First-principles data

Crystal & Space group & System & Functional & VBM depth below vacuum [eV] & expt. \\
\hline
ThSn$_2$O$_6$(10$\bar{1}$) & C2/m, no. 12 & - & r²SCAN & 6.98 & - \\
SiI2 & R-3m & (0001) surface & r2SCAN+D4 & 5.47 & - \\
NaInS$_2$(10$\bar{1}$4) & R$\bar{3}$m, no. 166 & - & r²SCAN & 5.62 & - \\
hexagonal ZnS(11$\bar{2}$0) & - & - & r²SCAN & 6.38 & ZnS (phase not stated): ionisation energy 7.5 eV (photothreshold) \\